Task: estimate the r2SCAN meta-GGA result for the C3 La2 Mo2 (010) surface [C2/m] (5.1 Å thick film).
Answer: avg. NN distance r<sub>NN</sub> 2.146 Å, film thickness (nucleus to nucleus) 3.617 Å and minimum atomic pair distance r<sub>min</sub> 1.988 Å

Task: estimate the r2SCAN meta-GGA result for the rubidium calcium chloride (100) surface [I4/mcm] (3.7 Å thick film).
Answer: avg. NN distance r<sub>NN</sub> 2.762 Å, film thickness (nucleus to nucleus) 2.413 Å and minimum atomic pair distance r<sub>min</sub> 2.593 Å

Task: estimate the GGA-PBEsol result for the Ag1 Cu5 Ni1 (100) surface [I4mm] (3.9 Å thick film).
Answer: avg. NN distance r<sub>NN</sub> 2.429 Å, film thickness (nucleus to nucleus) 3.126 Å and minimum atomic pair distance r<sub>min</sub> 2.227 Å

Task: estimate the GGA-PBEsol result for the Cu1 Si2 Zr1 (100) surface [P4/nmm] (3.7 Å thick film).
Answer: avg. NN distance r<sub>NN</sub> 2.368 Å, film thickness (nucleus to nucleus) 2.826 Å and minimum atomic pair distance r<sub>min</sub> 2.226 Å

Q: What does r2SCAN meta-GGA give for the Ag2 Al1 La8 (110) surface [C2/m] (9.8 Å thick film)?
A: The avg. NN distance r<sub>NN</sub> is 3.096 Å, the film thickness (nucleus to nucleus) is 9.411 Å and the minimum atomic pair distance r<sub>min</sub> is 3.028 Å.

Task: estimate the GGA-PBEsol result for the Al1 In2 Sb3 (010) surface [Cm] (5.8 Å thick film).
Answer: avg. NN distance r<sub>NN</sub> 2.925 Å, film thickness (nucleus to nucleus) 3.584 Å and minimum atomic pair distance r<sub>min</sub> 2.827 Å

Task: estimate the GGA-PBEsol result for a slab model of the (110) surface of Al1 Mo1 Ru2 (approximately 8 Å thick, with Pt on the outermost Ru sites).
Answer: avg. NN distance r<sub>NN</sub> 2.509 Å, thickness excluding van der Waals radii 6.965 Å and nearest-neighbor distance between a substituted site and the rest of the film 2.478 Å

Q: What does HSE06 hybrid DFT give for the Cl1 O3 Sc1 Sr2 (100) surface [P4/nmm] (10.2 Å thick film)?
A: The avg. NN distance r<sub>NN</sub> is 2.276 Å, the film thickness (nucleus to nucleus) is 8.533 Å and the minimum atomic pair distance r<sub>min</sub> is 1.949 Å.

Q: What does HSE06 hybrid DFT give for the Al2 Cs2 O7 Sb2 (10-10) surface [P-3m1] (9.9 Å thick film)?
A: The avg. NN distance r<sub>NN</sub> is 1.976 Å, the film thickness (nucleus to nucleus) is 9.644 Å and the minimum atomic pair distance r<sub>min</sub> is 1.686 Å.

Task: estimate the GGA-PBEsol result for the iron platinum (100) surface [C2/m] (17.3 Å thick film).
Answer: avg. NN distance r<sub>NN</sub> 2.581 Å, film thickness (nucleus to nucleus) 15.19 Å and minimum atomic pair distance r<sub>min</sub> 2.553 Å

Task: estimate the r2SCAN meta-GGA result for the (100) surface of Au13Cu2 [P-1] (9.9 Å film).
Answer: avg. NN distance r<sub>NN</sub> 2.742 Å, film thickness (nucleus to nucleus) 9.026 Å and minimum atomic pair distance r<sub>min</sub> 2.672 Å

Task: estimate the HSE06 hybrid DFT result for the Cd1 Cl1 O2 Sb1 (110) surface [P2<sub>1</sub>/m] (13.2 Å thick film).
Answer: avg. NN distance r<sub>NN</sub> 2.163 Å, film thickness (nucleus to nucleus) 12.41 Å and minimum atomic pair distance r<sub>min</sub> 1.949 Å

Q: What does r2SCAN meta-GGA give for the Al1 Ga4 La1 (110) surface [Cmcm] (8.6 Å thick film)?
A: The avg. NN distance r<sub>NN</sub> is 2.673 Å, the film thickness (nucleus to nucleus) is 7.152 Å and the minimum atomic pair distance r<sub>min</sub> is 2.552 Å.

Task: estimate the GGA-PBEsol result for the Fe3 Ge1 Sn1 (10-11) surface [R-3m] (12.7 Å thick film).
Answer: avg. NN distance r<sub>NN</sub> 2.462 Å, film thickness (nucleus to nucleus) 11.70 Å and minimum atomic pair distance r<sub>min</sub> 2.360 Å

Task: estimate the GGA-PBEsol result for the Co3 V1 (311) surface [Pm-3m] (4.2 Å thick film) (remark: doubtful: the cells may differ in a second way, such as a distortion that only some of them made, so their differences needn't come from the stated change).
Answer: avg. NN distance r<sub>NN</sub> 2.270 Å, film thickness (nucleus to nucleus) 3.141 Å and minimum atomic pair distance r<sub>min</sub> 2.180 Å

Q: What does r2SCAN meta-GGA give for the (110) surface of MgYPd2 [P4/mmm] (7.1 Å film)?
A: The avg. NN distance r<sub>NN</sub> is 2.759 Å, the film thickness (nucleus to nucleus) is 5.121 Å and the minimum atomic pair distance r<sub>min</sub> is 2.655 Å.